Within HSE06, the (010) surface of Al₂GaRu₃ in Cmmm, No. 65 (19.0 Å thick film) is found to have a DOS within ~0.2 eV of E_F of 0.639 states/eV per atom.
The (100) surface of Fe₂GdB₂ in I4/mmm, No. 139 (3.6 Å thick film) was studied in HSE06, where its DOS within ~0.2 eV of E_F equals 0.388 states/eV per atom, its near-E_F spin polarization equals 35.84 % and its highest spin moment of any atom equals 6.996 μB.
Within r2SCAN, the (100) surface of InCuAg₂Se₄ in I-42m, No. 121 (7.1 Å thick film) is found to have a DOS within ~0.2 eV of E_F of 0.390 states/eV per atom.
Within r2SCAN, the (100) surface of Sn₃In₈ in C2/m, No. 12 (5.1 Å thick film) is found to have a DOS within ~0.2 eV of E_F of 0.514 states/eV per atom.
The (101) surface of Ti₄GeSi in P4/mcc, No. 124 (7.7 Å thick film) was studied in PBEsol, where its DOS within ~0.2 eV of E_F equals 0.958 states/eV per atom.
Within WC, Heusler InAu₂Dy is found to have a DOS within ~0.2 eV of E_F of 4.426 states/eV per atom, a mean magnitude of the group velocity on the Fermi surface of 0.922 10⁵ m/s, a near-E_F spin polarization of -90.09 % and a highest spin moment of any atom of 4.736 μB.
Within PBEsol, the (001) surface of GaAu₆Mg₅ in Immm, No. 71 (6.9 Å thick film) is found to have a DOS within ~0.2 eV of E_F of 0.357 states/eV per atom.
The (010) surface of SnNiCuAg in P2₁/m, No. 11 (4.3 Å thick film) was studied in r2SCAN, where its DOS within ~0.2 eV of E_F equals 0.606 states/eV per atom.
The (100) surface of IrTiSr in P4/nmm, No. 129 (8.6 Å thick film) was studied in SCAN+rVV10, where its DOS within ~0.2 eV of E_F equals 0.971 states/eV per atom.
A (010) film of Ru2PtGa3 (about 13 Å thick ({110} on the underlying cubic axes)) was studied in LDA (remark: doubtful), where its DOS within ~0.2 eV of E_F equals 0.479 states/eV per atom.
The (100) surface of PtMgBaGe₂ in I-4m2, No. 119 (4.4 Å thick film) was studied in r2SCAN (remark: doubtful), where its DOS within ~0.2 eV of E_F equals 0.466 states/eV per atom.
Within r²SCAN+SOC, the (111) surface of GaRh₃ in Pm-3m, No. 221 (8.8 Å thick film) is found to have a DOS within ~0.2 eV of E_F of 1.142 states/eV per atom.
AlAg₂Ba in P6₃/mmc, No. 194 was studied in r²SCAN+SOC, where its DOS within ~0.2 eV of E_F equals 0.519 states/eV per atom.
The (11-20) surface of Fe₄Mn₃ in R3m, No. 160 (4.9 Å thick film) was studied in PBEsol (remark: not the ground state; doubtful), where its DOS within ~0.2 eV of E_F equals 1.286 states/eV per atom, its near-E_F spin polarization equals -5.19 % and its highest spin moment of any atom equals 2.833 μB.
A (001) film of Ni₆PdFe₂ (slab thickness of about 7 Å, indexed in the ordered cell, Ni atoms nearest the surface replaced with Pt) was studied in PBEsol, where its DOS within ~0.2 eV of E_F equals 1.092 states/eV per atom, its near-E_F spin polarization equals -66.85 % and its highest spin moment of any atom equals 2.959 μB.
The (110) surface of RhMnTe in F-43m, No. 216 (8.6 Å thick film) was studied in r2SCAN, where its DOS within ~0.2 eV of E_F equals 0.460 states/eV per atom, its near-E_F spin polarization equals 62.02 % and its highest spin moment of any atom equals 4.115 μB.
The (110) surface of RhIrGe₄ in I4₁/amd, No. 141 (4.2 Å thick film) was studied in HSE06, where its DOS within ~0.2 eV of E_F equals 0.354 states/eV per atom.
The (100) surface of YLaMg in I4mm, No. 107 (7.5 Å thick film) was studied in PBEsol, where its DOS within ~0.2 eV of E_F equals 1.387 states/eV per atom.
Within HSE12s, the (110) surface of IrCo2Ga in F-43m (4.1 Å film) is found to have a DOS within ~0.2 eV of E_F of 0.311 states/eV per atom and a highest spin moment of any atom of 2.569 μB.
InCu₃Ag₂ in Cm, No. 8 was studied in optB88-vdW, where its DOS within ~0.2 eV of E_F equals 0.298 states/eV per atom.
Within optB88-vdW, the (110) surface of Mn₂NbHf in Fm-3m, No. 225 (4.3 Å thick film) is found to have a DOS within ~0.2 eV of E_F of 1.236 states/eV per atom, a near-E_F spin polarization of -28.78 % and a highest spin moment of any atom of 1.822 μB.
The (10-10) surface of Cu₆Ba₂P₃ in P-62m, No. 189 (20.0 Å thick film) was studied in HSE06 (remark: doubtful: the cells may differ in a second way, such as a distortion that only some of them made, so their differences needn't come from the stated change), where its DOS within ~0.2 eV of E_F equals 0.126 states/eV per atom.
VTiHfSe₆ in Cm, No. 8 was studied in vdW-DF-cx, where its DOS within ~0.2 eV of E_F equals 0.544 states/eV per atom, its near-E_F spin polarization equals 76.30 % and its highest spin moment of any atom equals 1.319 μB.
The (11-20) surface of GaCuNiLa in R3m, No. 160 (6.3 Å thick film) was studied in HSE12s, where its DOS within ~0.2 eV of E_F equals 0.645 states/eV per atom.